* bare Cu(111) surface, surface Cu atom (bonded to 9 Cu, and to C of the adsorbate; level with the adsorbate-free surface's top heavy atom; one of 3 alike) beside reacted (3-dimethylaminopropyl)dimethylindium (split into C6H15InN (on Cu) and CH3 (on Cu)), coverage 1.14 per nm²: RPBE ΔSCF on r²SCAN+rVV10 geometries (remark: its lab check passed, but had no case like this; other products may be lower) Cu 2p3/2 XPS peak position on a Fermi-referenced binding-energy scale calibrated with one measured line 932.66 eV, ΔEB(Cu 2p3/2) relative to the substrate line -0.15 eV
* amorphous SiO2 surface with 4.1 OH groups per square nanometer, reaction O-H* + SiMe(OMe)3 → O-SiMe(OMe)2* + MeOH (first ligand exchange), 1.45 nm² cell: transition-state theory on r²SCAN+rVV10 (remark: this method missed its lab check on barriers; one patch of a glass that a learned potential made) log_10 k(100 °C) for barrier crossing by the adsorbed reactant (k in s⁻¹) -4.3, log_10 k(200 °C) for barrier crossing by the adsorbed reactant (k in s⁻¹) -0.8, log_10 k(300 °C) for barrier crossing by the adsorbed reactant (k in s⁻¹) 1.4, log_10 k(400 °C) for barrier crossing by the adsorbed reactant (k in s⁻¹) 3.0
* β-Si3N4(0001) with mixed NH2 (6.0 per nm²) and NH (6.0 per nm²) termination, reaction N-H* + Si2Cl6 → N-Si(SiCl3)Cl2* + HCl (first ligand exchange; SiCl3 = trichlorosilyl), 1.50 nm² cell: transition-state theory on r²SCAN+rVV10 (remark: this method missed its lab check on barriers) base-10 logarithm of the rate constant (s⁻¹) at 300 °C, with the adsorbed state as the initial state 8.6, base-10 logarithm of the rate constant (s⁻¹) at 400 °C, with the adsorbed state as the initial state 9.2
* C (Fd-3m), slip by 1/2[1-10] on (111), in the shuffle set, with 2×10²⁰ free holes per cm³: DFT (r2SCAN) (remark: not checked against measurements) unstable stacking fault energy γ_usf with in-plane relaxation also allowed 8816 mJ/m², u_max/u_slip on the γ-line, relaxed both normal to the plane and sideways 0.5
* HfO2/SiO2 on Si0.75Ge0.25(001) strained to Si, Si atom (bonded to 3 Si at 2.36 to 2.38 Å and 1 Ge at 2.43 Å; 5.6 Å from the defect's centre; 1.8 Å into the Si0.75Ge0.25 from the Si0.75Ge0.25/SiO2 interface at the channel's upper face) at interstitial H (charge -1; 1.4 Å into the amorphous SiO2 from the Si0.75Ge0.25/SiO2 interface at the channel's upper face) in a stack: HSE06 ΔSCF (remark: atoms' shifts narrowly missed their lab check; one small model of the interface; the alloy is an ordered stand-in; the frozen core made Si's shifts 12% too large in test molecules) Si 2p core-level shift (CLS) from the mean binding energy inside the Si0.75Ge0.25 in the absence of the defect -0.36 eV
* RuAl(110) (clean surface), surface Al atom (bonded to 6 Ru and 4 Al, and to Cl of the adsorbate; level with the adsorbate-free surface's top heavy atom) beside reacted SiH3Cl (split into SiH (on Ru), 2 × H (on Ru) and Cl (on Al and Ru)), coverage 1.00 per nm²: RPBE ΔSCF on r²SCAN+rVV10 geometries (remark: its lab check passed, but had no case like this; other products may be lower) ΔEB(Al 2p3/2) relative to the substrate line 0.97 eV
* the gas-phase reaction InCl(OiPr)2 → In(OiPr)2 + Cl: r²SCAN-D4//PBE0-D3(BJ) (remark: not checked against measurements) bond strength as the dissociation enthalpy at T = 298 K 361.2 kJ mol⁻¹
* freestanding ZrO2 membrane with (010) faces and 3 cation layers, derived from the polar oIII polymorph (Pca2_1), polar axis c, bare: LDA on r²SCAN+rVV10 geometries (remark: not checked against measurements) polymorph energy of the bulk from which the slab was cut, measured from the monoclinic (P21/c) bulk 40.1 meV per cation
* gas-phase ion-pair formation e⁻ + NHiPr → (CH3)2CNH⁺ + H⁻ + e⁻, parent molecule: isopropylaminyl radical: PBE0-D3(BJ)//ωB97X-D3(BJ) (remark: not checked against measurements) reaction threshold energy from thermochemistry at 0 K 9.34 eV
* charge-compensated Mo-doped polar orthorhombic ZrO2 (Pca2_1) with Mo on 6.25% and vacancies on 3.12% of the cation sites, stress-free, one quasi-random Zr29Mo2O64 cell: DFT (LDA) (remark: not checked against measurements) arithmetic mean of the Voigt and Reuss bulk moduli 198 GPa, VRH shear modulus 100 GPa
* gas-phase reaction AlMe2Cl + HF → AlMe2F + HCl: PBE0-D3(BJ) (remark: not checked against measurements; the saddle lies below the separated products; the reactants first form a complex; the barrier from the reactants' complex may be much higher) enthalpy of activation at 298 K (one step, relative to separated reactants) -42.2 kJ mol⁻¹, entropy of activation at 298 K and 1 bar (elementary step, from separated reactants) -148 J/(mol K)
* gas-phase reaction BiMe2F → BiMe2 + F: PBE0-D3(BJ) (remark: not checked against measurements) bond strength as the dissociation enthalpy at T = 298 K 410.8 kJ mol⁻¹, ΔS(298 K, 1 bar) for the reaction 129 J/(mol K)
* [PtCl(OH)3(H2O)2] in aqueous solution, octahedral, singlet: ωB97M-V/SMD//B3LYP-D4 with no outer waters IAO partial charge of Pt 1.64 e, partial charge of the coordinated chlorine atom in the intrinsic atomic orbital basis -0.58 e, IAO group charge averaged over the hydroxide ligands -0.49 e, average net charge per water ligand from IAO population analysis 0.20 e, highest IAO charge on any H atom 0.450 e
* interstitial O2 in a-InGaZnO with In:Ga:Zn = 2:1:3, at a site beside a void where it rests at charge 0 as a triplet O2 molecule, with O bonded to Zn at 2.29 Å, and O bonded to In at 2.55 Å: DFT (r2SCAN) (remark: a learned potential made the glass; not checked against measurements, and a related check on crystals missed; one site in one model) acceptor level (−1/0) below Ec 0.80 eV
* reduced-density amorphous InGaZnO4 (ρ = 5.53 g cm⁻³), O atom (neighbours Ga at 1.85 Å (which has 4 O), Zn at 2.06 Å (5 O), In at 2.18 Å (5 O); 1.74 Å from the defect) at an O vacancy (charge +2; the missing O was bonded to 2 In and 2 Zn; nearest metals In at 2.0 Å, Zn at 2.5 Å, In at 2.6 Å, Zn at 3.1 Å and Zn at 3.3 Å): HSE06 on r²SCAN geometries (remark: such values missed their lab check; a learned potential made the glass; includes a lasting rearrangement of the glass) ¹⁷O quadrupole coupling C_Q (eQV_zz/h) -4.36 MHz, EFG asymmetry parameter η 0.53
* gaseous Pt(OAc), name: (acetato)platinum: binary-encounter-Bethe (BEB) theory on Hartree-Fock orbitals with an ωB97M-V threshold (remark: not checked against measurements; its ionization threshold is unsure; Hartree-Fock's electronic state may differ from DFT's) total electron-impact ionization cross section at 10 eV 0.0996 Å², total electron-impact ionization cross section at 12 eV 0.531 Å², total electron-impact ionization cross section at 15 eV 1.85 Å², total electron-impact ionization cross section at 20 eV 4.54 Å², total electron-impact ionization cross section at 30 eV 8.64 Å², total electron-impact ionization cross section at 50 eV 12.3 Å²